The (110) face of Co₄Pt₅Zn (P4/mmm, tetragonal) (3.8 Å film) was studied in DFT-HSE06 (remark: doubtful: the cells may be in different spin or electronic states, so their differences needn't come from the stated change), where its net magnetization equals 1.09 μ_B/atom.
A (0001) film of Fe (about 8 Å thick, with In for the outermost Fe) was studied in AM05, where its net magnetization equals 0.43 μ_B/atom.
Within SOGGA, the (11-20) surface of Ru2CoAl3 (P-3m1) (10.4 Å film) is found to have a net magnetization of 0.10 μ_B/atom.
Within r2SCAN+rVV10, the (112̄0) face of Fe₂Co (P3̄m1, trigonal) (7.9 Å film) is found to have a net magnetization of 2.48 μ_B/atom.
Within DFT-r2SCAN, the (100) surface of CoNi4Cu5 (C2/m) (18.6 Å film) is found to have a net magnetization of 0.39 μ_B/atom.
Within r2SCAN+SOC, Rb2ReI6 (Fm-3m) (remark: not the ground state) is found to have a net magnetization of 0.33 μ_B/atom.
Within GAM, the (110) surface of Pd2NiAu (P4/mmm) (7.9 Å film) is found to have a net magnetization of 0.35 μ_B/atom.
The (110) face of NiVO₄ (C2/c, monoclinic) (13.6 Å film) was studied in BLYP (remark: doubtful: the run may have ended in a false, metastable or unconverged electronic or spin state), where its net magnetization equals 0.22 μ_B/atom.
Within DFT-HSE06, the (0001) face of Mn₃Ga₄ (R3̄m, rhombohedral) (13.0 Å film) is found to have a net magnetization of 1.59 μ_B/atom.
Within HSEsol, the (110) face of CoPt₂Ni (Pmm2, orthorhombic) (6.5 Å film) (remark: doubtful: the cells may be in different spin or electronic states, so their differences needn't come from the stated change) is found to have a net magnetization of 1.02 μ_B/atom.
Within DFT-PBEsol, the (111) face of Cu3Au-type Mn₃Sb (4.3 Å film) (remark: doubtful) is found to have a net magnetization of 1.62 μ_B/atom.
Within HSEsol, the (0001) face of uranium sesquinitride (P3̄m1, trigonal) (5.7 Å film) is found to have a net magnetization of 0.60 μ_B/atom.